{"compound": "lanthanum oxyorthosilicate", "space_group": "No. 15", "system": "Cl incorporated on the O sublattice, frac. coords [0.02, 0.09, 0.89], Wyckoff symbol 8f", "method": "r2SCAN with HSE06 band edges", "remark": "further charges may be stable", "unpaired-spin count for q = +1": 0.00, "unpaired-spin count for q = 0": 1}
{"compound": "In2PdLa", "space_group": "No. 63", "system": "neutral Pd monovacancy, palladium-rich environment", "method": "r2SCAN meta-GGA", "E_f (unrelaxed) [eV]": 2.12, "ΔM_tot [μB]": 0.0}
{"compound": "Ni4Ge3Si", "space_group": "No. 11", "system": "single arsenic impurity atom", "method": "r2SCAN meta-GGA", "remark": "it replaces Si", "ΔH_soln (at solute saturation) [eV]": 0.10, "solute relaxation volume [Å³ per solute atom]": 3.6}
{"compound": "monazite-type strontium selenate", "system": "O monovacancy, 4e (0.41, 0.22, 0.12), μ_i from equilibrium with the host's decomposition phases", "method": "r2SCAN with HSE06 band edges", "remark": "further charges may be stable", "E_form (E_F at midgap) [eV]": 0.21}